Simulation summary

With LDA, we obtain for Te substituting for Br (6-fold site) in Li6VBr8 (I4/mmm) (1 in 16) a total spin moment ms of the cell of 5 μ_B and a maximum site-projected spin moment of 2.224 μ_B. Calculations on V_{H}⁰ in β-aluminum trihydride (64-atom cell) with PBE (remark: doubtful) yield a total spin moment ms of the cell of 1 μ_B. Calculations on F_{O} (site 1 of 2) in LiMnNbO4 (P4_322) (1 in 16) with r²SCAN yield a total spin moment ms of the cell of 19 μ_B and a maximum site-projected spin moment of 4.477 μ_B. Calculations on Fe_{In} in indium monoantimonide-I (1 in 16) with B3LYP (remark: doubtful: the k-mesh, or the interpolation on it, may be too coarse) yield a total spin moment ms of the cell of 1 μ_B and a maximum site-projected spin moment of 3.096 μ_B. Calculations on Ag substituting for Ge in rutile GeO2 (P42/mnm) (1 in 8) with PBEsol (remark: doubtful) yield a total spin moment ms of the cell of 0.500 μ_B and a maximum site-projected spin moment of 0.180 μ_B. Calculations on C_{i}⁰ in carbon (Fd-3m) (54-atom cell) with PBEsol yield a total spin moment ms of the cell of 0.000 μ_B and a maximum site-projected spin moment of 0.386 μ_B. With r²SCAN, we obtain for Hg_{Ga} (site 1 of 2) in In3Ga2AlN6 (Cm) (1 in 6) a total spin moment ms of the cell of 1 μ_B and a maximum site-projected spin moment of 0.228 μ_B. With MS2, we obtain for Ga_{Ge} (site 2 of 7) in ordered Ge0.875Si0.125 (P3m1) (14.3% Ga) (remark: doubtful) a total spin moment ms of the cell of 0.188 μ_B and a maximum site-projected spin moment of 0.030 μ_B.